DFT results

the gas-phase protolysis SiH(CH3)3 + HI → SiI(CH3)3 + H2 / transition-state theory with Eckart tunneling on PW6B95-D3(BJ)//ωB97X-D3(BJ) (remark: the same calculation in ωB97M-V missed its lab check on rates) / log10(k_∞/cm³ molecule⁻¹ s⁻¹) at 100 °C -29.2 / log10(k_∞/cm³ molecule⁻¹ s⁻¹) at 200 °C -25.8 / log10(k_∞/cm³ molecule⁻¹ s⁻¹) at 300 °C -23.5 / log10(k_∞/cm³ molecule⁻¹ s⁻¹) at 400 °C -21.8
α-cristobalite SiO2(101) with 4.9 single silanols per nm², O atom (in C6H19AlHfN3O2; bonded to H and Al; accepting an H bond from O) of the adsorbed product of the step Al-O-H* + Hf(NMe2)4 → Al-O-Hf(NMe2)3* + HNMe2 (earlier: AlMe3 monomer binds at O-H and loses Me as CH4, then H2O replaces the grafted group's Me with OH, releasing CH4 (twice)), coverage 0.61 per nm² / PBEsol ΔSCF on r2SCAN+rVV10 geometries (remark: not checked against measurements; the product may have lower forms) / O 1s binding energy shift relative to O bonded to 2 H in gas-phase H2O -1.95 eV